Calculated properties

[DFT (PBEsol)] K3Ag3Sb2 (R-3m), neutral K interstitial, 32-atom cell, from the pure elements: formation energy = 0.9 eV
[DFT (PBEsol)] orthorhombic KPtRbTe2 (Imm2), neutral Pt vacancy defect, supercell size: 40 atoms, reference: pure elements: formation energy = 2.0 eV
[hybrid DFT (HSE06)] tetragonal Pt9Sc2Ti (P4/mmm), neutral Pt vacancy defect (site 2 of 4), supercell size: 24 atoms, reference: pure elements (remark: doubtful: it includes the strain energy of another functional's geometry): formation energy = 2.0 eV
[PET-OMAD-S (machine-learned potential)] hexagonal HfInZr6 (P-6m2), neutral In self-interstitial, supercell size: 24 atoms, reference: pure elements: formation energy = 2.4 eV
[SevenNet-l3i5 (machine-learned potential)] trigonal Al3As2Ga5N6 (P3m1), neutral As vacancy defect (next to 4 Ga), supercell size: 48 atoms, reference: pure elements (remark: doubtful: it relaxed to a cell whose proportions differ from the given one's by over 8%): formation energy = -0.1 eV
[r2SCAN+SOC] orthorhombic BiCuPd14 (Amm2), neutral Bi on the Pd site (site 7 of 7), supercell size: 32 atoms, reference: pure elements (remark: doubtful: it includes the strain energy of another functional's geometry): formation energy = -0.3 eV
[DFT (r2SCAN)] monoclinic BaTiO3 (barium titanium oxide) (C2/m), neutral O vacancy defect (site 2 of 3), supercell size: 30 atoms, reference: pure elements: formation energy = 6.0 eV
[hybrid DFT (HSE06)] Y4FeZn3 (P4/mmm), neutral Zn-on-Y antisite (8-fold site), 32-atom cell, from the pure elements (remark: doubtful: it includes the strain energy of another functional's geometry): formation energy = 0.4 eV